Calculated properties

## Cu (Fm-3m), Ag-P pair (Ag on Cu's site and P on Cu's site), 108-site supercell
r2SCAN results
Ag–P separation in the most stable configuration found: 3.61 Å